Computed values

Q: What does r2SCAN+rVV10, from the optical spectrum give for Ti₄MnBi₂ [I4/mcm]?
A: The ħω_p (Drude) is 1.72 eV.

Task: estimate the r2SCAN, from the optical spectrum result for ScIrGe [Pnma].
Answer: ħω_p (Drude) 1.81 eV

Q: What does r2SCAN, from the optical spectrum give for Ti₃NbC₄ [Cmmm]?
A: The ħω_p (Drude) is 5.17 eV.

Task: estimate the r2SCAN, from the optical spectrum result for body-centered tetragonal elemental tin [I4/mmm].
Answer: ħω_p (Drude) 11.40 eV

Task: estimate the r2SCAN, from the optical spectrum result for ScHfSn [P4/nmm].
Answer: ħω_p (Drude) 2.82 eV

Task: estimate the r2SCAN, from the optical spectrum result for Sr2Pt3Si5 [Ibam].
Answer: ħω_p (Drude) 3.40 eV

Q: What does r2SCAN, from the optical spectrum give for Sc₃Mg₄Al [Im-3m]?
A: The ħω_p (Drude) is 3.73 eV.

Task: estimate the r2SCAN, from the optical spectrum result for Y₂CoAl₈ [P4/mmm] (wavelength: 633, thickness: 10).
Answer: ħω_p (Drude) 4.52 eV